Simulation summary

With AM05, we obtain for In2AlPAs2 (space group Pm) (+2% uniaxial strain along [001]) a theoretical Eg (direct) of 0.355 eV.
With DFT (LDA), we obtain for AgCuHgSnSe4 (space group Ama2) a density of states within about 0.4 eV of the Fermi energy of 0.334 states/eV per atom and a relative energy E_rel (reference: I-4 ordering) of 43.33 meV/atom.
With r²SCAN+rVV10, we obtain for Ge2Sb2Se5 (space group P-3m1) (P-3m1 order with 14% unlike pairs) a heat of formation of -0.21 eV per atom.
With rVV10, we obtain for C4H6O2Se2 (space group P-1) a reciprocal of the direction-averaged inverse hole effective mass of 2.692 m₀.
Calculations on Sc4SnAsTe2 (space group P2/m) with DFT-PBEsol (remark: without LO-TO splitting) yield a highest phonon wavenumber at q = 0 (without LO–TO splitting) of 247 cm-1.
Calculations on L12 YPd3 (space group Pm-3m) with DFT-HSE06 yield a density of states within about 0.4 eV of the Fermi energy of 0.258 states/eV per atom.
Calculations on Na2PdO3 (space group C2/m) with DFT-r2SCAN (remark: doubtful) yield a reciprocal of the direction-averaged inverse hole effective mass of 2.041 m₀.
With MACE-MPA-0 (machine-learned potential), we obtain for Cu2HgGeSeTe3 (space group Cm) a bulk modulus B0 of 43 GPa.
Calculations on C6Cl2N2S4 (space group P21/c) (at 6 GPa) with r²SCAN+D3(BJ) yield a maximum first-shell Cl–neighbour separation r_max of 1.697 angstrom and a ΔV/V of -18.59 %.
With DFT-r2SCAN, we obtain for Mg3Hg4Se7 (space group R3m) (R3m order with 43% unlike pairs) a heat of formation of -0.76 eV per atom.
With mBEEF, we obtain for vanadium ditelluride (VTe2) (space group P-6m2) (remark: doubtful: it includes the strain energy of another functional's geometry) a heat of formation of -0.39 eV per atom.
Calculations on SbS2 (space group C2/m) (started as C2/m) with rev-vdW-DF2 yield a heat of formation of -0.35 eV per atom.
With DFT (LDA), we obtain for C8H10N2O3 (space group Cc) a theoretical band gap of 2.47 eV.
With DFT-r2SCAN, we obtain for Mn6Cu2In (space group Immm) (remark: not the ground state; doubtful) a heat of formation of 0.54 eV per atom.
With HSE06+D3(BJ), we obtain for vanadium disulfide (VS2) (space group P-6m2) (on the lattice of MoS2) a maximum site-projected spin moment of 1.145 μB.
Calculations on ZrMo2Se4Te2 (space group Cm) (+3% biaxial strain in the (010) plane, other dimensions held) with r²SCAN+rVV10 yield an average nearest-neighbor distance ⟨dNN⟩ of 2.616 angstrom, a minimum first-shell coordination distance d_min of Se of 2.535 angstrom and a maximum first-shell Se–neighbour separation r_max of 2.739 angstrom.
With PET-OMat-S (machine-learned potential), we obtain for CsMg3ZnNAs2 (space group Pmm2) a lowest optical phonon frequency at Γ (imaginary shown as negative) of -111.9 cm-1.
Calculations on Mn2SbBi (space group R-3m) with DFT-PBEsol yield a heat of formation of 0.32 eV per atom.
With DFT-PBEsol, we obtain for CsCrSb2S7 (space group C2) (spins up-up-down) a maximum site-projected spin moment of 2.519 μB and a total energy with respect to the solution started from parallel spins of 0.346 meV per Cr atom.
Calculations on Au3Ag4Cu2Sb3 (space group P3m1) with DFT-PBEsol yield a theoretical band gap of 0.00 eV.
With DFT-r2SCAN, we obtain for Ga2Al2AsSb3 (space group Fmm2) (Aem2 order) a V/N of 27.5 A^3/atom.
Calculations on SnSi4O9 (space group C2) (at 1.5 GPa) with MGGAC (remark: doubtful) yield a reciprocal of the direction-averaged inverse hole effective mass of 2.550 m₀.
With rMS-RPBEl, we obtain for Mg3YTe4 (space group Cmmm) a density of states within about 0.2 eV of the Fermi energy of 0.360 states/eV per atom.
Calculations on vacancy-ordered double perovskite Rb2SeBr6 (space group Fm-3m) (+2.4% uniaxial strain along [111], other dimensions held) with DFT-r2SCAN (remark: doubtful) yield a reciprocal of the direction-averaged inverse hole effective mass of 1.173 m₀.
With DFT-PBEsol, we obtain for Y6FeAs2 (space group P-62m) a lowest optical phonon frequency at Γ (imaginary shown as negative) of 55.70 cm-1.
Calculations on Y5ScIn2O2 (space group Amm2) with DFT (LDA) yield a density of states within about 0.2 eV of the Fermi energy of 0.757 states/eV per atom.
With SCAN+rVV10, we obtain for Tl2Ti2O7 (space group C2/m) a me* of 0.74 m₀.
Calculations on In4B2N3As3 (space group P3m1) with DFT-HSE06 (remark: doubtful: it includes the strain energy of another functional's geometry) yield a heat of formation of 0.38 eV per atom.
With DFT-r2SCAN, we obtain for As2SnTeSe4 (space group P1) a V/N of 33.6 A^3/atom.
Calculations on Pb2CdSnS4 (space group P4mm) (+0.5% biaxial strain in the (001) plane) with BEEF-vdW yield a total energy per atom referenced to zero strain of 0.386 meV/atom and an avg. in-plane stress (+ = tension) of 0.572 GPa.
With DFT-r2SCAN, we obtain for CrCo2Te4 (space group C2/m) (remark: doubtful: it includes the strain energy of another functional's geometry) a heat of formation of -0.19 eV per atom.
With DFT-HSE06, we obtain for LaCoGe (space group P4/nmm) (no spin) (remark: doubtful: it includes the strain energy of another functional's geometry) an energy relative to the ferromagnetically initialized state of 505.1 meV per Co atom.